Calculated properties

DFT-r2SCAN gives an O atom (bonded to 1 In and 3 Zn; 3.32 Å from the defect) at interstitial H (charge +1; as a hydroxyl; nearest metals Zn at 2.2 Å, Zn at 2.3 Å, In at 2.4 Å, Zn at 2.8 Å and In at 2.9 Å) in amorphous In-Zn oxide (In:Zn = 1:1) (remark: not checked against measurements; a learned potential made the glass; without the cell's charged background, about 0.2 eV higher per unit of positive charge; with the core hole its sign may differ) an initial-state O 1s core-level shift (CLS) from the mean O binding energy in the defect-free film of -0.01 eV and an initial-state ΔBE(O 1s) vs. the same atom without the defect of 0.15 eV.

a mean-field microkinetic model on RPBE//rev-vdW-DF2 (worse than guessing on published processes) gives thermal ALD of CuAl2 on Al-terminated θ-CuAl2(001) from [Cu(Me-amd)]2, then Al(N(CH3)2)3, then H2 (doses: 10 Pa for 2 s then 100 Pa for 10 s then 100 Pa for 10 s, with 5 s purges, Me-amd: N,N'-dimethylacetamidinate) (remark: this model missed its lab check; growth from the precursor alone may be false; the precursor already loosens a ligand as it lands; the model has no sink for the precursor's carbon, so any that stays limits growth; saturation is unsure, as dense layers rebuild the surface; no growth of CuAl2, with solid C favoured; that may be false, as this functional puts deposition too far uphill; not yet steady) a net Al GPC at 100 °C of 0.00 atoms/nm², a net Cu GPC at 100 °C of 0.0066 atoms/nm², a net Al GPC at 200 °C of -0.010 atoms/nm² and a net Cu GPC at 200 °C of -0.022 atoms/nm².

RPBE on r2SCAN geometries gives Li migration by the vacancy mechanism in Ru (P63/mmc) (on Ru's site, paired with a vacancy of Ru) (remark: not checked against measurements) a 3D migration barrier of 1.81 eV, a maximum saddle-point energy of the dopant-moving jumps, with the lowest dopant–vacancy pair as zero of 0.60 eV and a binding energy of the solute–vacancy pair (positive values mean binding) of 0.20 eV.

r2SCAN on HSE06 geometries predicts that a vacancy of Ga in zinc-blende GaP (F-43m) (charge -1, spin 1, about C3v symmetry, nucleus: P with 4 Ga at 2.36 to 2.37 Å, 3.91 Å from the atom with the most spin, mean of 3 alike) (remark: the isotropic part lacks core polarization) has an A_iso(³¹P) of 13.1 MHz and a ³¹P anisotropic hyperfine coupling constant b (A∥ = a + 2b) of 6.11 MHz.

DD-r2SCAN predicts that a technetium interstitial defect (Tcᵢ) in diamond cubic Si (Fd3̄m, cubic) (spin state with total moment 0 μB for defect charge +1 and 1 μB for defect charge 0) has an ε(1+/0) − Ev of 0.56 eV and an Ec − ε(1+/0) of 0.59 eV.

PBE0-D3(BJ)//ωB97X-D3(BJ) predicts that the insertion TiF₄(g) + SiH₂(g) → Ti(SiH₂F)F₃(g) (remark: the same calculation in ωB97M-V missed its lab check on transition metals' reaction enthalpies) has a ΔrH(298 K) of -160.3 kJ/mol.

PBE0-D3(BJ) predicts that gaseous HfEtCl3 has a distance from the central Hf to the ligand C atom of 2.162 Å, a distance from the central Hf to the ligand Cl atom of 2.315 Å, an IAO atomic charge at the Hf centre of 1.29 e and a QTAIM atomic charge q(Hf) at the central atom of 2.36 e.

B2GP-PLYP-D3(BJ)//ωB97X-D3(BJ) predicts that the gas-phase dissociative ionization e⁻ + Mo(EtCp)2H → Mo(EtCp)2 + H⁺ + 2 e⁻ (remark: not checked against measurements) has a thermodynamic energy threshold E_thr at 0 K of 16.30 eV.

ωB97M(2) with measured sublimation enthalpies and rev-vdW-DF2's formation energy of the solid predicts that the reaction 31 Ni(tmeda)Cl2(g) + 6 Si2Cl6(g) + 49 H2(g) → Ni31Si12(s) + 31 tmeda(g) + 98 HCl(g) (tmeda: tetramethylethylenediamine) (remark: the same calculation in ωB97M-V missed its lab check) has an enthalpy of reaction at 298 K of 49.27 eV.

DFT (LDA) gives BaSnO₃ crystallized in a perovskite lattice ((001) layer biaxially strained by 0%, I4/mcm space group) (remark: not checked against measurements; its symmetry isn't settled) an energy of the strained cell relative to the stress-free cell of 0.1 meV per formula unit and a mean biaxial stress (negative if compressive) of -0.1 GPa.

rev-vdW-DF2 predicts that the band of the antisymmetric N-H stretch of weakly hydrogen-bonded NH2 bonded to Si (4 modes per cell) at the reacting site before the step N-H* + SiMe3(NMe2) → N-SiMe2(NMe2)* + CH4 on (0001)-oriented β-Si₃N₄ with 6.0 NH₂ and 6.0 NH surface species per nm² (simulation cell of 1.5 nm²) has an average bond length for the stretching mode of 1.021 Å.

transition-state theory on HSE06-D3(BJ)//r2SCAN+rVV10 predicts that the reaction [C4H9O3P]H* + RuO4 → [C4H9O3P]ORuO2(OH)* at a full inhibitor layer of butylphosphonic acid (bound by BuPO3H2 + OH* → PC4H10O3* + H2O; 0.7 per nm²) on SiOCH model surface of methylated a-SiO₂ (2.8 Si-CH₃/nm², 1.4 OH/nm²) (cell footprint 1.45 nm², gas pressure set to 10 Pa) (remark: not checked against measurements; one patch of a glass that a learned potential made; the slab may have a lower form; with estimated vibrations) has a log10(net TOF / s⁻¹) at 150 °C, without competing reactions of -5.2, a log10(net TOF / s⁻¹) at 250 °C, without competing reactions of -4.0 and a log10(net TOF / s⁻¹) at 350 °C, without competing reactions of -3.2.

RPBE ΔSCF on r2SCAN+rVV10 geometries predicts that a Ru atom (bonded to 4 O) of intact adsorbed RuO4 on clean (110) surface of molybdenum (0.89 nm⁻² coverage) (remark: not checked against measurements; partly dissociated, with a bond stretched by over 18%; at best metastable, as a reacted form is lower; less sure for a transition metal in a compound) has a ΔBE(Ru 3d5/2) vs. Ru bonded to 4 O in gas-phase RuO₄, after adding the work function Φ of the adsorbate-free surface of -9.65 eV.

DFT-PBEsol gives B4 ZnO with 2.08% S occupancy of the anion site (no applied stress or strain, Zn₄₈O₄₇S cell, mono-domain) (remark: not checked against measurements) a piezoelectric coefficient e33 of 1.23 C m⁻², a piezoelectric coefficient e31 of -0.63 C m⁻², a piezoelectric coefficient e15 of -0.49 C m⁻² and a piezoelectric modulus e31,f of a laterally clamped film of -1.25 C m⁻².

RPBE on rescaled r2SCAN geometries predicts that a free-standing 1.18 nm thick (111) film of Al3Sc (Pm-3m) (5 atomic layers, with 3.5 O atoms/nm² adsorbed in an ordered layer on the top face) (remark: not checked against measurements) has an oxygen adsorption energy ΔE_ads per adatom (referenced to ½ O₂, negative if favorable, without zero-point correction) of -4.23 eV.

DFT-r2SCAN predicts that a Zn atom (bonded to 3 O; to 4 O without the defect; 1.85 Å from the defect) at an O vacancy (charge 0; the missing O was bonded to 2 In and 2 Zn; nearest metals In at 1.7 Å, Zn at 1.9 Å, In at 2.1 Å, Zn at 2.1 Å and Ga at 3.4 Å) in low-density amorphous InGaZnO₄ (5.24 g/cm³) (remark: not checked against measurements; a learned potential made the glass; with the core hole its sign may differ) has an initial-state Zn 1s core-level shift (CLS) from the mean Zn binding energy in the defect-free film of 0.87 eV and an initial-state ΔBE(Zn 1s) vs. the same atom without the defect of 0.72 eV.